The (010) face of indium aluminum oxide InAlO$_3$ (Cc) (d$_{slab}$ = 9.2 Å) was studied in HSE06@PBE, where its calculated smallest valence-to-conduction band gap at the same k-point equals 3.688 eV.

Within PBE, the neutral H$_{i}$ defect in PdAu intermetallic (R$\bar{3}$m) (32 atoms/cell) is found to have a density of electronic states g(E) within roughly 0.4 eV on either side of the Fermi level of 0.593 states/eV per atom.

Within PBEsol, the (001) surface of WIrO4 (P21/c) (10.4 Å film) is found to have a specific surface energy of 1.0 J m-2.

Within PBE, a (101)-oriented L10 NiFe surface (P4/mmm) (d$_{slab}$ = 8.2 Å) is found to have a density of electronic states g(E) within roughly 0.2 eV on either side of the Fermi level of 0.916 states/eV per atom, a spin polarisation of the electronic states near the Fermi level of -65.18 % and a maximum local spin moment of 2.819 μB.

Within HSE06, the Bi$_{Pb}$ defect in a sheet of PbFI (in-plane biaxial strain ε = +1.5%, substitution fraction 1/8) (remark: doubtful) is found to have an ionization energy of 5.9 eV.

Within PBE, ordered AlAs$_{0.5}$P$_{0.5}$ (P3m1) (remark: doubtful: it includes the strain energy of another functional's geometry) is found to have an E$_{form}$ of -0.6 eV atom⁻¹.

Within r2SCAN, the In$_{Si}$ defect in tungsten silicide WSi$_2$ (Immm) (-0.5% (100) epitaxial strain, dopant fraction 1/18) is found to have a density of electronic states g(E) within roughly 0.4 eV on either side of the Fermi level of 0.152 states/eV per atom.

A freestanding sheet of 3R-WS$_2$ (R3m) (1-layer) was studied in r2SCAN+rVV10, where its conduction band minimum below the vacuum level equals 3.8 eV.

Within PBEsol, the N$_{O}$ defect in wurtzite ZnO (P6$_3$mc) (doped with 25% nitrogen) (remark: doubtful) is found to have a net spin magnetisation per cell of 0.193 μB and a maximum local spin moment of 0.101 μB.

a (110)-oriented ordered Mg$_{0.5}$Zn$_{0.5}$Se surface (P4/mmm) (d$_{slab}$ = 8.2 Å) was studied in PBE, where its specific surface energy equals 0.3 J m-2.

The (100) surface of D023-ZrGa3 (I4/mmm) (8.0 Å film) was studied in r2SCAN, where its density of electronic states g(E) within roughly 0.2 eV on either side of the Fermi level equals 0.330 states/eV per atom.

a (11$\bar{2}$0)-oriented Nb$_3$CN$_2$ surface (P$\bar{6}$m2) (d$_{slab}$ = 7.5 Å) was studied in r2SCAN+D3(BJ), where its calculated band gap equals 0.0 eV.

Within HSE06@PBE, the indium gallium aluminum arsenide In$_2$Ga$_3$AlAs$_6$ (Cm) is found to have a calculated band gap of 0.9 eV.

Within LDA, ordered Cs$_{0.5}$K$_{1.5}$Se$_3$ (Cm) is found to have an E$_{mix}$ (ref. Cs$_2$Se$_3$ and K$_2$Se$_3$, both Cmc21) of 7.200 meV per atom and a reciprocal of the direction-averaged inverse hole effective mass of 1.701 m₀.

Within PET-OMAD-S (machine-learned potential), the (11-20) surface of PtAu (P-6m2) (4.2 Å film) is found to have a specific surface energy of 1.7 J m-2.

The neutral H$_{i}$ defect in tetragonal WO$_3$ (P4/nmm) (W-rich limit, 32-atom supercell) was studied in SCAN (remark: doubtful: it includes the strain energy of another functional's geometry), where its formation enthalpy equals 2.3 eV.